Simulation summary

r2SCAN run on strontium selenide (Fm-3m), on the lattice of CaSe finished: mh* (harmonic average over directions) = 0.415 m0
LAK run on ordered Sn0.5Si0.5O2 (I-4) (remark: doubtful) finished: mh* (harmonic average over directions) = 4.735 m0